Computed values

Cu in place of one Ta atom 3.3 Å below the Si-terminated TaSi2(10-12) surface was studied in r²SCAN+rVV10 on rescaled rev-vdW-DF2 geometries (remark: the same calculation in rev-vdW-DF2 missed its lab check on pure metals), where its reaction energy ΔE for host + Cu(s) → Cu-substituted host + Ta(s) equals 2.97 eV and its segregation energy ΔE_seg referenced to a like site 4.2 Å beneath the surface (negative values favour this site) equals -0.68 eV.

An In atom (neighbours O at 2.09, 2.12, 2.13, 2.14 and 2.15 Å; nearest metal Zn at 2.96 Å) in amorphous InZnO_x (In/Zn = 1/3) (no defects, quench #4) was studied in r²SCAN ΔSCF (remark: not checked against measurements; a learned potential made the glass), where its ΔEB(In 3d) with respect to the pristine-film In average equals -0.27 eV.

Within r²SCAN+rVV10, a T-phase (P42/nmc) ZrO₂ (100) film with 8 layers of metal ions and vacuum on both sides (Miller indices referred to a 3.6 × 3.6 × 5.2 Å cell, NH substituted for O, 3 per 37 Å² surface cell on each side) (remark: not checked against measurements; it may have no barrier to the lower form; only metastable) is found to have a mean bond length of N bound to 4 cations (inside the film) of 2.16 Å and a mean Bader charge of N bound to 4 cations (inside the film) of -1.67 e.

Within ωB97M-V/C-PCM//B3LYP-D4, the aqueous cleavage of the Ge-Si bond of Ge(SiH3)(OH)2-SiH3 (a cluster model of SiGe) by water (3 further explicit waters, in pure water, associative path) (remark: this method missed its lab check; ωB97M-V's barriers for Ge and SiGe are far above those from measured etch rates) is found to have an effective activation Gibbs energy at 25 °C (maximum rise above the lowest preceding minimum, reactants included) of 165.3 kJ/mol and a common logarithm of the transition-state theory (TST) rate per bond per second in pure water at 25 °C of -16.2.

Within CCSD(T)//ωB97X-D3(BJ), the gas-phase dissociative electron attachment e⁻ + SnMe2(OH) → SnMe2⁻ + OH (remark: not checked against measurements) is found to have a thermochemical threshold at 0 K of 2.07 eV.

The reaction BH2* → BH* + H* (decomposition of an adsorbed fragment; the group's H moves to a surface C atom that is two bonds from its site) at two neighbouring atoms of a step's edge (C-BH2 and bare C) on otherwise hydrogen-terminated 4H-SiC(0001) surface with steps one bilayer high (A = 2.62 nm² per surface cell) was studied in ωB97M-V//r²SCAN+rVV10 (remark: r2SCAN+rVV10 missed its lab check on barriers; other bonds change too), where its activation energy for the back reaction equals 1.77 eV.

Within RPBE//rev-vdW-DF2, Ir(CH2CHCHCH2) adsorbed on Ir(211) (remark: the same calculation in rev-vdW-DF2 missed its lab check) is found to have a formation energy, ΔE_form, using solid Ir, CH₄ gas and H₂ gas as references of 3.32 eV.

Within transition-state theory on rev-vdW-DF2//r²SCAN+rVV10, the reaction MoOF4 → MoOF3* + F* at a full inhibitor layer of bis(dimethylamino)dimethylsilane (bound by SiMe2(NMe2)2 + H* → SiC4H12N* + C2H7N; 1.8 per nm²) on a-Al₂O₃ (7.2 OH/nm²) (surface cell area 1.11 nm², p = 10 Pa) (remark: not checked against measurements; from a constrained structure, not a true saddle; one patch of a glass that a learned potential made; the product can fall back, so it assumes a further step that takes 1 s; the slab has a lower form; the top may be a constrained point on the way into the layer; with estimated vibrations) is found to have a log10 of net reaction events per site per second at 250 °C, disregarding competing reactions of -4.0, a log10 of net reaction events per site per second at 400 °C, disregarding competing reactions of -6.3 and a log10 of net reaction events per site per second at 550 °C, disregarding competing reactions of -7.7.

Within PBE0-D3(BJ)//ωB97X-D3(BJ), the gas-phase ion-pair formation e⁻ + Ti(NHMe)4 → Ti(NHMe)3⁺ + NHMe⁻ + e⁻ (remark: not checked against measurements) is found to have a thermochemical threshold at 0 K of 8.89 eV.

Y at the Ge position in cristobalite-like germanium diselenide in I4̄2d was studied in HSE06 hybrid DFT (remark: the host's gap may be too narrow; not checked against measurements), where its transition level (-/+) above Ev equals 0.70 eV and its transition level (-/+) below Ec equals 1.78 eV.

the breaking of the In–O bond in the [In(OH)₃-OSi(OH)₃]⁻ cluster model of indium silicate by aqueous OH⁻ (microsolvated by 3 additional H2O, c(etchant) = 1 mol/L, bond hydrolysis) was studied in ωB97M-V/SMD//B3LYP-D4 (remark: this method missed its lab check; continuum solvation is poor at so high a charge; the metal has fewer neighbors than in many solids, so may react far more easily than its film; the metal may hold too few waters; ωB97M-V's barriers on metals are below measured ones; forms with a further bridge, which can be much lower, were left out), where its gas-phase electronic term ΔE‡_gas of the Gibbs energy of activation at 25 °C equals 27.4 kJ/mol, its continuum solvation contribution to the Gibbs energy of activation at 25 °C equals 3.4 kJ/mol, its vibrational zero-point term in the activation Gibbs energy at T = 25 °C equals 2.3 kJ/mol, its thermal correction to ΔH‡ at 25 °C (ZPE not included) equals -1.7 kJ/mol and its −TΔS contribution to ΔG‡ at 25 °C equals 2.5 kJ/mol.

Within transition-state theory on rev-vdW-DF2//r²SCAN+rVV10, H2 adsorbed on amorphous Si3N4 with 4.3 NH2 and 4.3 NH per nm², carrying the product of N-H* + WF6 → N-WF5* + HF (1.16 nm² cell, gas at 10 Pa) (remark: not checked against measurements; one patch of a glass that a learned potential made; the precursor's own reaction is doubtful; the slab has a lower form) is found to have a log₁₀ of the equilibrium fractional surface coverage of the undissociated molecule at 250 °C, reactions excluded of -7.8.